Computed values

BP (110) covered by LaS (100) was studied in r²SCAN+rVV10, where its shortest nearest-neighbour distance across the interface equals 2.76 angstrom and its interface dipole potential equals -3.38 eV.
Within r²SCAN+rVV10, SiO2 (001) [P41212] covered by HfO2 (001) [Pbca] is found to have a shortest nearest-neighbour distance across the interface of 1.68 angstrom and an interface dipole potential of -2.55 eV.